Simulation summary

Within the study of adsorption in HSE06 (starting from r2SCAN+rVV10's structures), the (010) surface of NiPtSiP2Se (space group Pca21) (slab: large) is found to have a ΔE_ads(NH3) at the HSE06 level of -1.37 eV.

Within the study of adsorption in HSE06 (starting from r2SCAN's structures), the CuFeS2(100) surface (space group Pna21, No. 33) (slab: large) is found to have a ΔE_ads(NH3) at the HSE06 level of -1.34 eV.